First-principles data

At the r2SCAN+rVV10 level, the reaction Si-O + NH3 → Si-NH2 + H-O of one molecule with one Si-O bond in low-density a-SiO₂ (transition state for attack on a representative 1.63 Å Si–O bond, attacked Si coordinated by 4 O, leaving O by 2 Si at 127° to that bond) (remark: the glass is a bond-switching model) shows an imaginary wavenumber with the rest of the glass held still of 192 cm-1, a distance from the attacked Si to the leaving O of 2.21 Å, a distance from the attacked Si to the molecule's N of 1.81 Å, a distance from the molecule's N to the transferred H of 1.47 Å and a distance from the leaving O to the transferred H of 1.06 Å.
At the r2SCAN+rVV10 level, the reaction Si-CH3 + H2S → Si-SH + CH4 of one molecule with one Si-CH3 bond in amorphous organosilicate dielectric (SiCOH) containing one -CH3 group per silicon atom (simulated as Si₂₂C₂₂O₃₃H₆₆) (transition state for one representative 1.85 Å Si–C bond, attacked Si coordinated by 3 O and 1 C, leaving C by 3 H and 1 Si at 110°, 111° and 112° to that bond) (remark: the glass is a bond-switching model) shows an imaginary wavenumber with the rest of the glass held still of 362 cm-1, a distance from the attacked Si to the leaving C of 2.21 Å, a distance from the attacked Si to the molecule's S of 2.74 Å, a distance from the molecule's S to the transferred H of 1.95 Å and a distance from the leaving C to the transferred H of 1.22 Å.
According to r2SCAN+rVV10, the reaction Zn-O + NH3 → Zn-NH2 + H-O of one molecule with one Zn-O bond in ZnSnO₃ with an amorphous structure (at the TS, attacked Zn[4O] on a representative 1.91 Å bond, leaving O[2Zn, 1Sn] at 103° and 117° to the bond) (remark: a learned potential made the glass; other bonds change too) has an imaginary wavenumber with the rest of the glass held still of 472 cm-1, a distance from the attacked Zn to the leaving O of 3.60 Å, a distance from the attacked Zn to the molecule's N of 2.00 Å, a distance from the molecule's N to the transferred H of 1.20 Å and a distance from the leaving O to the transferred H of 1.26 Å.
At the r2SCAN+rVV10 level, the reaction Si-Si + HCl → Si-Cl + H-Si of one molecule with one Si-Si bond in silicon-rich hydrogenated amorphous silicon nitride (SiN:H) with 13% H (modelled as Si52N56H16) (at one 2.43 Å bond picked for a low transition state, with the attacked Si bonded to 1 H, 2 N and 1 Si, and the leaving Si to 3 N and 1 Si at angles of 91°, 98° and 145° to the bond, at the transition state) (remark: the glass is a bond-switching model) shows an imaginary wavenumber with the rest of the glass held still of 828 cm-1, a distance from the attacked Si to the leaving Si of 2.71 Å, a distance from the attacked Si to the molecule's Cl of 2.88 Å, a distance from the molecule's Cl to the transferred H of 1.74 Å and a distance from the leaving Si to the transferred H of 1.87 Å.